Calculated properties

Task: estimate the PBE0-D3(BJ)//ωB97X-D3(BJ) result for the gas-phase dissociation BMe2(NH3) → BMe2 + NH3 (remark: not checked against measurements).
Answer: bond dissociation energy D_0 0.90 eV

Task: estimate the B2GP-PLYP-D3(BJ)//ωB97X-D3(BJ) result for the gas-phase dissociative electron attachment e⁻ + ZrF4(thf) → ZrF3(thf)⁻ + F (thf: tetrahydrofuran) (remark: not checked against measurements).
Answer: 0 K thermochemical threshold energy 6.39 eV

Task: estimate the r2SCAN+rVV10 result for the reaction MoCl5 → MoCl4* + Cl* at a full inhibitor layer of (dimethylamino)trimethylsilane (bound by SiMe3(NMe2) + H* → SiC3H9* + C2H7N; 3.9 per nm²) on a-Ta₂O₅ with a surface OH coverage of 4.7 per nm² (cell footprint 1.27 nm²) (remark: not checked against measurements; from a constrained structure, not a true saddle; includes a rearrangement of the surface; one patch of a glass that a learned potential made; the slab has a lower form).
Answer: saddle-point energy relative to the isolated reactants 2.67 eV and activation energy from the adsorbed state 3.19 eV

Q: What does r2SCAN+rVV10//rev-vdW-DF2 give for SiH3 adsorbed on Si-terminated IrSi(011) (axes b < a < c) precovered with 3.2 (Cp) per nm² (1.57 nm² cell) (remark: the same calculation in rev-vdW-DF2 missed its lab check on clean surfaces)?
A: The formation energy w.r.t. SiH₄(g) + H₂(g) is -1.84 eV.